Calculated properties

Calculations on orthorhombic Li2Tl (space group No. 63) with r²SCAN+SOC yield a density of states within about 0.4 eV of the Fermi level of 0.274 states/eV per atom. With PET-MAD-S 1.6 (machine-learned potential), we obtain for orthorhombic SrPt2In3 (space group No. 63) a bulk modulus of 83 GPa. Calculations on monoclinic ordered Ga0.6Al0.4As0.6Sb0.4 (space group No. 8) with PET-MAD-S 1.6 (machine-learned potential) yield an elastic Debye temperature of 309.5 K. With PBEsol, we obtain for a neutral Pt vacancy (next to 8 Pt and 4 W) in WPt6Ni (space group P4/mmm) (32-atom cell, from the pure elements) a defect formation energy of 1.51 eV. With BEEF-vdW, we obtain for a neutral hafnium-on-gallium antisite defect (12-fold site) in trigonal Hf3Co2Ga4 (space group No. 143) (periodic cell with 27 atoms) a density of states within about 0.4 eV of the Fermi level of 0.507 states/eV per atom. Calculations on monoclinic W2Co3Pt4 (space group No. 12) with HSE06 (remark: doubtful: the cell isn't fully relaxed) yield an energy of formation of -0.26 eV/atom. Calculations on a (11-20) slab of CaAl2Si2-type BaMg2As2 (space group No. 164) (film thickness 11.2 Å) with HSE06 yield a theoretical band gap of 1.67 eV. Calculations on a (001) slab of orthorhombic Ti2Sn (space group No. 63) (film thickness 8.9 Å) with r2SCAN yield a mean distance to the nearest neighbour of 2.819 Å, a distance between the film's outermost nuclei of 6.891 Å and a shortest distance between two atoms of 2.780 Å. With MS-PBEl, we obtain for a mercury-for-sodium substitution in rhombohedral NaNbO3 (space group No. 161) (1 of 8 replaced) (remark: doubtful: it includes the strain energy of another functional's geometry) a substitution energy of 4.67 eV. With PBEsol, we obtain for Hf4AuGeN2 (space group P-6m2) a bulk modulus of 188 GPa. Calculations on a germanium-for-aluminum substitution in cubic ScCu4Al (space group No. 216) (1 of 4 replaced) with LDA yield a density of states within about 0.4 eV of the Fermi level of 0.281 states/eV per atom. With PBEsol, we obtain for a (101) slab of tetragonal FePt4Pd (space group No. 123) (film thickness 10.6 Å) a mean distance to the nearest neighbour of 2.616 Å, a distance between the film's outermost nuclei of 9.474 Å and a shortest distance between two atoms of 2.549 Å. Calculations on trigonal Ti3VC2P2 (space group No. 156) with BEEF-vdW yield a density of states within about 0.4 eV of the Fermi level of 0.474 states/eV per atom. Calculations on monoclinic ordered AlAs0.4Sb0.6 (space group No. 8) with HSEsol yield a theoretical widest gap near the Fermi level of 1.307 eV and a theoretical gap between filled and empty levels of 1.307 eV. Calculations on a (100) film of Pt2Pd3Zn2 (thickness ≈ 13 Å, indices referred to the ordered cell) with r2SCAN yield a work function of 4.76 eV. Calculations on BaPd3Ga4 (space group P4/mmm) with SG4 yield an energy of formation of -0.55 eV/atom.